First-principles data

With r2SCAN+rVV10, we obtain for monoclinic CaGeP₂S₆ (P2₁) a density of 2.78 g/cm³ and a cohesive energy of 3.95 eV/atom.

Calculations on LiMgAgSn (F-43m) with DFT (PBEsol) yield a density of 5.83 g/cm³ and a states at Fermi level of 0.18 per eV per atom.

Calculations on hexagonal Sc₃Zr₂Bi₃ (P6₃/mcm) with DFT (PBE) yield a density of 8.01 g/cm³, an energy above competing phases of -13 meV/atom, a cohesive energy of 4.57 eV/atom and a states at Fermi level of 0.57 per eV per atom.

Calculations on hexagonal Sr₃CrN₃ (P6₃/m) with r2SCAN meta-GGA yield a density of 4.33 g/cm³, an energy above competing phases of -44 meV/atom, a cohesive energy of 4.30 eV/atom and a states at Fermi level of 0.12 per eV per atom.

Calculations on orthorhombic IrGeP (Pmn2₁) with r2SCAN+rVV10 yield a density of 10.37 g/cm³, an energy above competing phases of 7 meV/atom and a cohesive energy of 5.61 eV/atom.

With r2SCAN meta-GGA, we obtain for tolovkite (IrSbS) a density of 10.26 g/cm³, an energy above competing phases of -110 meV/atom and a cohesive energy of 4.80 eV/atom. As measured, it has a density of 10.5 g/cm³ (tolovkite, calculated from X-ray cell).

With r2SCAN meta-GGA, we obtain for orthorhombic InHfNbN₄ (Ima2) a density of 7.94 g/cm³, an energy above competing phases of -6 meV/atom and a cohesive energy of 5.98 eV/atom.

Calculations on MgTeCl6 (P-31c) with r2SCAN+rVV10 yield a density of 2.89 g/cm³, an energy above competing phases of 27 meV/atom and a cohesive energy of 2.83 eV/atom.